Computed values

A (10$\bar{1}$1) slab of hexagonal diamond (carbon) (d$_{slab}$ = 8.7 Å, hydrogen termination) was studied in PBE, where its CBM depth below vacuum equals 0.84 eV.